Task: estimate the hybrid DFT (HSE06) result for K2TlSbTe4 [I-42m].
Answer: theoretical least direct gap 1.29 eV

Q: What does DFT (PBE) give for SrGeB2O6 [P1]?
A: The theoretical least direct gap is 4.32 eV.

Q: What does r²SCAN+U give for Zn2FeWO6 [P1]?
A: The theoretical least direct gap is 1.67 eV.

Task: estimate the r²SCAN+U result for nickel titanium trioxide [Imm2].
Answer: theoretical least direct gap 2.47 eV